| formula | space group | system | theory | lowest optical phonon at the zone centre (negative if imaginary) [cm⁻¹] |
|---|---|---|---|---|
| Ga4BSb5 | R3m, No. 160 | on the lattice of Al4BSb5 | PBEsol | 34.33 |